[DFT (PBEsol)] CoNi7 in Fm-3m, -1.5% biaxial strain in the (001) plane: magnetization M = 0.74 μ_B/atom
[PBEsol+SOC] Fe2SrSe6 in P-31m, No. 162, 0.5 GPa (remark: doubtful: the cell's symmetry or starting geometry may have kept it from a lower structure): magnetization M = 0.18 μ_B/atom
[DFT (r2SCAN)] Pt2CoNi9 in P4/mmm, on the lattice of Mn2CoNi9: magnetization M = 0.76 μ_B/atom
[DFT (r2SCAN)] AgCo3Mo3 in R3m, No. 160, 8 GPa: magnetization M = 0.61 μ_B/atom
[DFT (r2SCAN)] NiPd2Mn2Co3 in P-4m2, No. 115: magnetization M = 1.85 μ_B/atom
[DFT (r2SCAN)] PtCoLaSi2 in P4/nmm, No. 129: magnetization M = 0.13 μ_B/atom
[DFT (LDA)] AuCrSc2C in Cmmm, No. 65, parallel spins: magnetization M = 0.31 μ_B/atom
[BLYP] Ba2ScFeO6 in P4/mmm, spins parallel: magnetization M = 0.34 μ_B/atom